Computed values

At the BEEF-vdW on rev-vdW-DF2 geometries level, an ordered monolayer of the alkyne C6H10 (R-C≡CH → RCC* + ½ H2, R = butyl) on clean cobalt (0001) surface (4.76 molecules per nm², 1 per cell) (remark: this kind of calculation missed its lab check; such changes were mostly too negative) shows a work function shift ΔΦ on coating of -1.18 eV.

According to r2SCAN+rVV10 on rev-vdW-DF2 geometries, an ordered monolayer of C6H6O (R-OH → RO* + ½ H2, R = phenyl) on clean copper (111) surface (4.55 molecules per nm², 2 per cell) (remark: this kind of calculation missed its lab check; such changes were mostly too negative) has a work function shift ΔΦ on coating of -0.86 eV.

According to optB88-vdW on rev-vdW-DF2 geometries, an ordered monolayer of the thiol C11H24S (R-SH → RS* + ½ H2, R = undecyl) on clean silver (111) surface (4.63 molecules per nm², 1 per cell) (remark: this kind of calculation missed its lab check; without the metal adatoms that real thiolates bind; such changes were mostly too negative; noisy by about 0.05 eV) has a work function shift ΔΦ on coating of -0.62 eV.

According to optB88-vdW on rev-vdW-DF2 geometries, an ordered monolayer of the thiol C6H6S (R-SH → RS* + H*, R = phenyl, H* on a surface anion) on bare monoclinic HfO2(-111) (4.58 molecules per nm², 2 per cell) (remark: this kind of calculation missed its lab check; such changes were mostly too negative; protons moved, so the layer isn't quite the equation's product) has a coating-induced work function change Δφ from the vacuum level shift under flat-band conditions of -1.14 eV.

According to BEEF-vdW on rev-vdW-DF2 geometries, an ordered monolayer of the sulfonic acid C6H6O3S (R-SO3H → RSO3* + H*, R = phenyl, H* on a surface anion) on clean α-Al2O3(0001) surface (3.41 molecules per nm², 2 per cell) (remark: this kind of calculation missed its lab check; such changes were mostly too negative) has a coating-induced work function change Δφ from the vacuum level shift under flat-band conditions of -0.52 eV.

According to r2SCAN+rVV10 on rev-vdW-DF2 geometries, an ordered monolayer of the thiol C4H10S (R-SH → RS* + H*, R = butyl, H* on a surface anion) on bare rutile SnO2(110) (2.33 molecules per nm², 1 per cell) (remark: this kind of calculation missed its lab check; sensitive to the slab's thickness; such changes were mostly too negative) has a coating-induced work function change Δφ from the vacuum level shift under flat-band conditions of -1.31 eV.

At the r2SCAN+rVV10 on rev-vdW-DF2 geometries level, an ordered monolayer of the alkyne C6H10 (R-C≡CH → RCC* + ½ H2, R = butyl) on clean (100) facet of TiN (3.74 molecules per nm², 1 per cell) (remark: this kind of calculation missed its lab check; such changes were mostly too negative) shows a work function shift ΔΦ on coating of 0.58 eV.

According to BEEF-vdW on rev-vdW-DF2 geometries, an ordered monolayer of the silanetriol C8H20O3Si (O-H* + R-Si(OH)3 → O-Si(OH)2R* + H2O, R = octyl) on low-cristobalite SiO2(101) with single (non-geminal) silanols at an areal density of 4.9 nm⁻² (4.9 molecules per nm², 2 per cell) (remark: this kind of calculation missed its lab check; such changes were mostly too negative; the silanes aren't cross-linked) has a coating-induced work function change Δφ from the vacuum level shift under flat-band conditions of -0.21 eV.

According to BEEF-vdW on rev-vdW-DF2 geometries, an ordered monolayer of the amine C4H11N (R-NH2 → RNH2*, R = butyl) on clean ruthenium (0001) surface (3.97 molecules per nm², 1 per cell) (remark: this kind of calculation missed its lab check; such changes were mostly too negative) has a work function shift ΔΦ on coating of -2.61 eV.

According to rev-vdW-DF2, an ordered monolayer of the carboxylic acid C5H10O2 (R-COOH → RCOO* + ½ H2, R = butyl) on clean tantalum (110) surface (5.21 molecules per nm², 2 per cell) (remark: this kind of calculation missed its lab check; such changes were mostly too negative; a carboxylate has bent over, and binds through its carbon too) has a work function shift ΔΦ on coating of -2.21 eV.

At the r2SCAN+rVV10 on rev-vdW-DF2 geometries level, an ordered monolayer of the thiol C7H8S (R-SH → RS* + ½ H2, R = benzyl) on clean tungsten (110) surface (4.72 molecules per nm², 2 per cell) (remark: this kind of calculation missed its lab check; such changes were mostly too negative) shows a work function shift ΔΦ on coating of -1.69 eV.

According to r2SCAN+rVV10 on rev-vdW-DF2 geometries, an ordered monolayer of the amine C4H11N (R-NH2 → RNH2*, R = butyl) on ZrO2(-111) (monoclinic, clean surface) (2.25 molecules per nm², 1 per cell) (remark: this kind of calculation missed its lab check; such changes were mostly too negative) has a coating-induced work function change Δφ from the vacuum level shift under flat-band conditions of -1.35 eV.

At the r2SCAN+rVV10 on rev-vdW-DF2 geometries level, an ordered monolayer of the thiol C6H6S (R-SH → RS* + ½ H2, R = phenyl) on clean molybdenum (110) surface (3.58 molecules per nm², 1 per cell) (remark: this kind of calculation missed its lab check; such changes were mostly too negative) shows a work function shift ΔΦ on coating of -1.22 eV.

At the BEEF-vdW on rev-vdW-DF2 geometries level, an ordered monolayer of the alkene C12H7F17 (Si-H* + R-CH=CH2 → Si-CH2CH2R*, R = 1H,1H,2H,2H-perfluorodecyl) on Si(111), with one H on each top Si atom (2.61 molecules per nm², 1 per cell) (remark: this kind of calculation missed its lab check; such changes were mostly too negative) shows a coating-induced work function change Δφ from the vacuum level shift under flat-band conditions of 0.53 eV.

According to rev-vdW-DF2, an ordered monolayer of the phosphonic acid C11H25O4P (R-PO(OH)2 → RPO3H* + H*, R = 11-hydroxyundecyl, H* on a surface anion) on clean (111) facet of Cu2O (3.23 molecules per nm², 1 per cell) (remark: this kind of calculation missed its lab check; such changes were mostly too negative; a non-stoichiometric surface may be more stable; includes a rearrangement of the surface) has a coating-induced work function change Δφ from the vacuum level shift under flat-band conditions of -0.85 eV.

At the optB88-vdW on rev-vdW-DF2 geometries level, an ordered monolayer of the carboxylic acid C19H38O2 (R-COOH → RCOO* + ½ H2, R = octadecyl) on clean iridium (111) surface (4.49 molecules per nm², 2 per cell) (remark: this kind of calculation missed its lab check; such changes were mostly too negative; noisy by about 0.05 eV) shows a work function shift ΔΦ on coating of -1.97 eV.

At the rev-vdW-DF2 level, an ordered monolayer of the phosphonic acid C12H27O3P (R-PO(OH)2 → RPO3H* + H*, R = dodecyl, H* on a surface anion) on bare rutile TiO2(110) (3.49 molecules per nm², 2 per cell) (remark: this kind of calculation missed its lab check; sensitive to the slab's thickness; such changes were mostly too negative; protons moved, so the layer isn't quite the equation's product) shows a coating-induced work function change Δφ from the vacuum level shift under flat-band conditions of -1.46 eV.

At the rev-vdW-DF2 level, an ordered monolayer of the phosphonic acid C18H39O3P (R-PO(OH)2 → RPO3H* + H*, R = octadecyl, H* on a surface anion) on WO3(001) (monoclinic, clean surface) (1.84 molecules per nm², 1 per cell) (remark: this kind of calculation missed its lab check; such changes were mostly too negative; protons moved, so the layer isn't quite the equation's product) shows a coating-induced work function change Δφ from the vacuum level shift under flat-band conditions of -1.12 eV.

According to optB88-vdW on rev-vdW-DF2 geometries, an ordered monolayer of the thiol C18H38S (R-SH → RS* + ½ H2, R = octadecyl) on clean gold (111) surface (3.92 molecules per nm², 2 per cell) (remark: this kind of calculation missed its lab check; without the metal adatoms that real thiolates bind; such changes were mostly too negative; noisy by about 0.05 eV; without the herringbone reconstruction) has a work function shift ΔΦ on coating of -1.42 eV.

At the rev-vdW-DF2 level, an ordered monolayer of the thiol C8H18S (R-SH → RS* + H*, R = octyl, H* on a surface anion) on clean (10-10) facet of GaN (4.06 molecules per nm², 2 per cell) (remark: this kind of calculation missed its lab check; such changes were mostly too negative) shows a coating-induced work function change Δφ from the vacuum level shift under flat-band conditions of -0.88 eV.